First-principles data

At the DD-RSH-CAM with spin-orbit coupling level, HgGa2Se2 [No. 166] shows a computed band-gap energy of 1.89 eV.
At the r2SCAN level, La3Ti2Ge2Si2N11 [No. 32] shows an incompressibility of 113 GPa.
At the r2SCAN level, γ'-MoC shows a volume of 10.5 Å³ per atom.
At the r²SCAN+DMFT at 600 K with no U on the anions and a fixed double counting, paramagnetic, from the conductivity under 0.5 eV level, NaCoAs [P4/nmm] (double counting: fixed, bands: r2scan, kelvin: 600, wavelength: 5000) shows a DMFT plasma energy from the partial conductivity sum rule with a cutoff of 0.5 eV of 3.40 eV.
According to r²SCAN's bands fitted to HSE06's (with spin-orbit coupling), In4S3 [No. 58] (temperature: 600, bands: hse06, carriers: holes, doping: 19) has an E_g of the adopted band structure in HSE06 with spin-orbit interaction of 1.03 eV.
At the r²SCAN's bands fitted to HSE06's (with spin-orbit coupling) level, CdSbAs [I212121] (temperature: 600, bands: hse06, carriers: electrons, doping: 19) shows an E_g of the adopted band structure in HSE06 with spin-orbit interaction of 0.47 eV.
At the HSE06 level, BeSi3H6 [No. 2] shows a computed band-gap energy of 3.16 eV.
According to r2SCAN, a K2SnSi3O9·H2O(011) slab [No. 14] has a γ_surf of 0.88 J/m^2.
According to r2SCAN, a Pb4HfSn2TeO13(001) slab [No. 4] has a γ_surf of 1.03 J/m^2.
At the r2SCAN level, Nb4MoGaAl2 [No. 140] shows an intrinsic London penetration depth from r²SCAN, with any correction for spin-orbit coupling of 72 nm, a clean-limit coherence length (r2SCAN, with any SOC correction) of 604 nm, an electron–phonon coupling constant times mean square phonon energy (r2SCAN, including any spin–orbit correction) of 170 meV² and a logarithmic average phonon frequency ω_log in r2SCAN, including any spin-orbit correction of 16.5 meV.
According to r2SCAN, the (001) surface of NbO2 [P21/c] has a γ_surf of 1.22 J/m^2.
According to PBEsol, V5CN4 [No. 187] has an incompressibility of 350 GPa.